We ran DFT-PBEsol on an As atom occupying a Ge lattice site (next to 4 Si) in Ge5Si4Sn (Cm) (substituted fraction x = 1/15) (remark: doubtful) and found that its lattice constant b is 20.04 Å.
We ran DFT-PBE on a sheet of SiS2 (remark: doubtful) and found that its lattice constant b is 8.123 Å.
When an As atom occupying a Se lattice site (site 2 of 3) in a sheet of S2Se3Sn3Te (substituted fraction x = 1/9) is calculated with DFT-PBE (remark: doubtful), the lattice constant b is 20.07 Å.
When a Cu atom occupying an Au lattice site (6-fold site) in Au2Pb (C2/m) ((110)-oriented, in-plane biaxial strain of +2.4%, 1 of 24 sites doped) is calculated with DFT-PBEsol, the lattice constant b is 5.759 Å.
We ran rev-vdW-DF2 on a sheet of PbO (Pmn21) (1 layer) (remark: doubtful) and found that its lattice constant b is 3.554 Å.